First-principles data

PBEsol+D3(BJ) gives Mg2C3 (space group Pnnm) a hole conductivity effective mass (directional harmonic mean) of 1.232 m_e. rev-vdW-DF2 predicts that Cu3TaS3Te (space group R3m) (ε_[1-100] = +2%, uniaxial) has a hole conductivity effective mass (directional harmonic mean) of 0.654 m_e. HSE06 gives TiGeO4 (space group I-4) (+0.75% (001) biaxial strain) (remark: doubtful) a hole conductivity effective mass (directional harmonic mean) of 2.970 m_e. MS1 gives Mg2Cd2SSe3 (space group P3m1) a hole conductivity effective mass (directional harmonic mean) of 0.467 m_e.